formula; system; functional; remark; A_iso(¹³C) [MHz]; dipolar ¹³C hyperfine coupling constant T (A∥ = a_iso + 2T) [MHz]
diamond (C); Pt substitutional, charge -2, spin 1, about C3v symmetry, nucleus: C with 4 C at 1.51 to 1.55 Å, 4.01 Å from the atom with the most spin, mean of 3 alike; r2SCAN on HSE06 geometries; "the ground state is unsure; in a test radical the isotropic part was over 25% off the all-electron value"; 10.8; 0.89